rhombohedral BiPd4Mn2Sb in R-3m / GGA-PBE / volume per atom 18 Å³ per atom
MgCu4Sn in F-43m / r²SCAN / volume per atom 14 Å³ per atom
trigonal Sn12As2P7 in P-3m1 / r²SCAN / volume per atom 24 Å³ per atom
trigonal Al2Li2Si3O10 in P3_121 / r²SCAN / volume per atom 13 Å³ per atom
trigonal SnInCaH in P3m1 / r²SCAN+rVV10 / volume per atom 23 Å³ per atom
triclinic Pt3Zn2O8 in P-1 / r²SCAN / volume per atom 12 Å³ per atom
rhombohedral PbKBr3 in R-3 / r²SCAN+rVV10 / volume per atom 38 Å³ per atom
cubic IrSbTe in P2_13 / r²SCAN+rVV10 / volume per atom 22 Å³ per atom